DFT results

Crystal	System	Theory	Remark	Hf 4f7/2 binding energy shift relative to the substrate peak [eV]
clean monoclinic HfO₂(001) slab	surface Hf atom (bonded to 4 O, and to F of the adsorbate; 0.9 Å below the adsorbate-free surface's top heavy atom) beside intact adsorbed BF3, θ = 0.95 nm⁻²	PBEsol ΔSCF on r2SCAN+rVV10 geometries	its lab check passed, but had no case like this; the surface is metastable, as it has a lower form; partly dissociated, with a bond stretched by over 18%; at best metastable, as a reacted form is lower; a bond of the surface opens; less sure for a transition metal in a compound	0.30